Computed values

(110)-oriented triclinic GeAs2O7 surface (P-1), terminated by a half layer of O, with As beneath, from the bulk band edges | r2SCAN meta-GGA | ionisation energy 9.8 eV
(210)-oriented cubic ordered Ga0.25Al0.75P surface (P-43m), terminated by a half layer of GaAl, with 2 P beneath, from the bulk band edges | r2SCAN meta-GGA | ionisation energy 5.7 eV
(1-10)-oriented triclinic Ag2AsPSe4 surface (P1), Se-terminated, with P, Se and Ag beneath, from the bulk band edges | r2SCAN+rVV10 | ionisation energy 6.4 eV
(01-18)-oriented rhombohedral CdGaSbS surface (R3m), CdS-terminated, with GaSb beneath, from the bulk band edges | r2SCAN+rVV10 | ionisation energy 5.0 eV
(021)-oriented orthorhombic CoPt3O6 surface (Cmmm), terminated by 2 O, with O beneath, from the bulk band edges | r2SCAN+U | ionisation energy 5.6 eV
(010)-oriented pyroxene CaZnGe2O6 surface, terminated by 2 O, with Ca beneath, from the bulk band edges | HSE06 hybrid DFT | ionisation energy 8.2 eV
(110)-oriented orthorhombic ordered Cs0.75Na0.25Pb surface (Cmcm), terminated by 2 Cs, with Pb beneath, from the bulk band edges | HSE06 hybrid DFT | ionisation energy 2.3 eV
(103)-oriented tetragonal SrBi2Ta2O9 surface, terminated by a half layer of SrO2, with TaO3 beneath, from the bulk band edges | HSE06 hybrid DFT | ionisation energy 6.5 eV
(010)-oriented monoclinic K3Zr(SO4)F5·H2O surface (P2_1/c), terminated by O (out of SO2), with H, O, SO (out of SO2), H, O, O, 2 K, F, K, ZrF2, F, F, F, F, ZrF2, K, F, 2 K, O, O, H and SO2 beneath, from the bulk band edges | HSE06 hybrid DFT | ionisation energy 8.5 eV
cubic perovskite KMnF3 (Pm-3m), (110) surface, ending in half a plane of F over KMnF, from the bulk band edges | r2SCAN+U | ionisation energy 6.0 eV
(001)-oriented tetragonal HfTi2Pt4Sb4 surface (I-42m), terminated by a half layer of Pt, with HfSb2 beneath, from the bulk band edges | HSE06 hybrid DFT | ionisation energy 5.1 eV
(33-1)-oriented monoclinic Mg3TeSe2 surface (Cc), Mg2TeSe2-terminated, with Mg beneath, from the bulk band edges | HSE06 hybrid DFT | ionisation energy 6.5 eV